Calculated properties

According to r²SCAN, monoclinic Na4Tl3AgO8 in C2/m, #12 has a theoretical band gap of 1.15 eV.
At the HSE level, trigonal Rb3CaMn2Br9 in P-3m1, #164 shows a theoretical least direct gap of 4.94 eV.
According to r²SCAN+U+rVV10, trigonal KCaCrBr6 in P-31c, #163 has an electron mass (in the ab plane) of 19 m_e and an electron mass (along c) of 35 m_e.
According to r²SCAN shifted to the HSE06 gap, trigonal Y2TeO6 in P321, #150 has a refractive index at 589 nm (across c) of 1.88 and a refractive index at 589 nm (along c) of 1.87.
According to r²SCAN, tetragonal Fe2NiCu in P4mm, #99 has an interband ε2 (0.5 eV) of 55, an interband ε2 (0.75 eV) of 37, an interband ε2 (1 eV) of 30, an interband ε2 (1.25 eV) of 23, an interband ε2 (1.5 eV) of 28 and an interband ε2 (2 eV) of 19.
According to HSE, monoclinic Ge3MoF9 in Cc, #9 has a theoretical band gap of 4.21 eV.
At the r²SCAN+rVV10 level, monoclinic Tl3PuS3 in P2_1/m, #11 shows a magnetisation of 0.28 T.
According to r²SCAN+rVV10, tetragonal Ga2Sn2Bi in P4/mbm, #127 has an absorption of a small sphere in water (400 to 700 nm) of 5.0 μm²/μm³ and an absorption of a small sphere in water (700 to 1350 nm) of 1.0 μm²/μm³.